Computed values

[ωB97M-V//ωB97X-D3(BJ)] the gas-phase dissociation RhHCl⁻ → RhH⁻ + Cl (remark: not checked against measurements): energy change on dissociation at 0 K = 4.64 eV
[r²SCAN] BaHg (Pm-3m): lattice constant a = 4.163 angstrom [measured: a = 4.133 Å (CsCl type)]
[r²SCAN] Ir at an W site in a-Ru46W28N26, mean over sites (remark: not checked against measurements; a learned potential made the glass; only 2 sites gave a value; sites were chosen for an easy hop of the host's atom): binding energy to a neighboring W vacancy (positive = attractive) = -0.04 eV
[RPBE//rev-vdW-DF2] Ta(CO)2 adsorbed on Si-terminated TaSi2(10-12) (remark: the same calculation in rev-vdW-DF2 missed its lab check): E_f (vs. Ta(s), CH4(g), H2O(g), H2(g)) = 3.26 eV
[r2SCAN+rVV10] a shorted capacitor of wurtzite Al0.67Sc0.33N (0001) between Si-ended NiSi2(111) electrodes, 8 cation planes thick, ordered alloy with zigzag chains of the rarer cation, fluorite-type NiSi2 strained to fit the film, abrupt single-domain model, polarized from bottom to top, with one N vacancy in the outermost layer at the bottom interface, one per 83 Å², neutral cell, planes counted from the interface that the polarization points away from (remark: not checked against measurements): DOS at the Fermi level in cation layer 7 = 0.0036 per eV per cation, DOS at the Fermi level in cation layer 8 = 0.023 per eV per cation
[LAK on r2SCAN geometries] InGaZnO4 in the amorphous state, O atom (bonded to 1 Ga and 2 Zn; to 1 In, 1 Ga and 1 Zn without the defect; 1.90 Å from the defect) at interstitial H (charge -1; as a hydroxyl; nearest metals Ga at 2.4 Å, Zn at 2.6 Å, In at 2.8 Å, Ga at 3.1 Å and Zn at 3.3 Å) (remark: such values missed their lab check; a learned potential made the glass; metals trap two of the electrons, and in HSE06 such forms are almost never as stable as charge +1; includes a lasting rearrangement of the glass): ¹⁷O C_Q = 3.64 MHz
[HSE] zinc-blende GaAs (F-43m), Cl on As's site, charge +1, spin 1/2, about C3v symmetry, nucleus: As with 4 Ga at 2.45 to 2.46 Å, 8.39 Å from the atom with the most spin, mean of 6 alike (remark: this charge is never the stable one; the isotropic part lacks core polarization; in a test radical the isotropic part was over 25% off the all-electron value): ⁷⁵As isotropic hyperfine coupling constant a_iso = 5.97 MHz, ⁷⁵As anisotropic HFCC (A∥ − A_iso)/2 = 0.25 MHz
[r2SCAN+rVV10 with PBEsol's Born charges and ε∞] anatase-type TiO2 with Sn occupying 1 of the Ti sites in 8 formula units, (001) film at 0% biaxial strain, space group P-42m, the ideal anatase cell's axes a ≤ b, single domain at 0 K and fixed strain (remark: this method missed its lab check): Tr(ε_static)/3 = 44.7, static dielectric constant εs normal to the film plane = 23.8, static dielectric tensor component εaa = 55.1, static relative permittivity along the b axis = 55.1, static dielectric constant along c = 23.8